cubic Cs₂LiIr(CN)₆ (Fm3̄m, #225) by DFT (r2SCAN) => shear modulus 5.2 GPa, Young's modulus 14.6 GPa, Poisson ratio 0.41, density 3.35 g/cm³, hydrostatic bulk modulus 27.9 GPa, universal anisotropy index 12
CaCu4Sn2 (I4/mcm) by DFT (r2SCAN) => shear modulus 33.0 GPa, Young's modulus 88.1 GPa, Poisson ratio 0.34, density 7.08 g/cm³, hydrostatic bulk modulus 88.4 GPa, universal anisotropy index 1.9
orthorhombic BeSeO₃·H₂O (P2₁2₁2₁, #19) by DFT (r2SCAN) => shear modulus 25.6 GPa, Young's modulus 58.8 GPa, Poisson ratio 0.15, density 3.11 g/cm³, hydrostatic bulk modulus 25.1 GPa, universal anisotropy index 2.1
tetragonal Ti₂Ru₃Sn (P4/mmm, #123) by DFT (r2SCAN) => shear modulus 113 GPa, Young's modulus 290 GPa, Poisson ratio 0.28, density 9.52 g/cm³, hydrostatic bulk modulus 223 GPa, universal anisotropy index 0.09
tetragonal SrSc₄Au₅ (P4/mmm, #123) by DFT (r2SCAN) => shear modulus 35.6 GPa, Young's modulus 95.1 GPa, Poisson ratio 0.33, density 10 g/cm³, hydrostatic bulk modulus 95.5 GPa, universal anisotropy index 0.17
orthorhombic CoIr₅Al₆ (Cmmm, #65) by DFT (r2SCAN) => shear modulus 127 GPa, Young's modulus 323 GPa, Poisson ratio 0.27, density 12.4 g/cm³, hydrostatic bulk modulus 235 GPa, universal anisotropy index 0.15
rhombohedral FeIn(BO₃)₂ (R3̄, #148) by r²SCAN+U => shear modulus 88.5 GPa, Young's modulus 229 GPa, Poisson ratio 0.29, density 4.91 g/cm³, hydrostatic bulk modulus 178 GPa, universal anisotropy index 0.61
tetragonal Ca₂MgRh₄Ga₃ (P4̄m2, #115) by DFT (r2SCAN) => shear modulus 31.2 GPa, Young's modulus 85.1 GPa, Poisson ratio 0.36, density 6.57 g/cm³, hydrostatic bulk modulus 105 GPa, universal anisotropy index 0.26
monoclinic Ni₈GaSi₂ (C2/m, #12) by DFT (r2SCAN) => shear modulus 62.6 GPa, Young's modulus 169 GPa, Poisson ratio 0.35, density 8.30 g/cm³, hydrostatic bulk modulus 190 GPa, universal anisotropy index 2.7
tetragonal FeCo₂NiN (P4/mmm, #123) by DFT (r2SCAN) => shear modulus 106 GPa, Young's modulus 273 GPa, Poisson ratio 0.29, density 7.93 g/cm³, hydrostatic bulk modulus 215 GPa, universal anisotropy index 0.53
monoclinic Mn(HSO₄)₂·H₂O (P2₁/c, #14) by r²SCAN+U+rVV10 => shear modulus 20.9 GPa, Young's modulus 50.6 GPa, Poisson ratio 0.21, density 2.74 g/cm³, hydrostatic bulk modulus 29.0 GPa, universal anisotropy index 1.1
triclinic C₁₈H₁₀CuN₄O₄ (P1̄, #2) by r²SCAN+rVV10 => shear modulus 8.4 GPa, Young's modulus 22.3 GPa, Poisson ratio 0.32, density 1.87 g/cm³, hydrostatic bulk modulus 18.6 GPa, universal anisotropy index 8.0
rhombohedral Y₃Rh₈In (R3m, #160) by DFT (r2SCAN) => shear modulus 62.3 GPa, Young's modulus 166 GPa, Poisson ratio 0.34, density 9.64 g/cm³, hydrostatic bulk modulus 168 GPa, universal anisotropy index 0.21
tetragonal Ca₂Cu₃AgAl₄ (P4̄m2, #115) by DFT (r2SCAN) => shear modulus 29.1 GPa, Young's modulus 77.5 GPa, Poisson ratio 0.33, density 4.39 g/cm³, hydrostatic bulk modulus 75.8 GPa, universal anisotropy index 0.33
orthorhombic Co₂NiPt₆ (Fmmm, #69) by DFT (r2SCAN) => shear modulus 101 GPa, Young's modulus 265 GPa, Poisson ratio 0.32, density 17.8 g/cm³, hydrostatic bulk modulus 240 GPa, universal anisotropy index 0.46
hexagonal Nb₂Si (P6̄2m, #189) by DFT (r2SCAN) => shear modulus 69.1 GPa, Young's modulus 185 GPa, Poisson ratio 0.34, density 7.19 g/cm³, hydrostatic bulk modulus 194 GPa, universal anisotropy index 0.69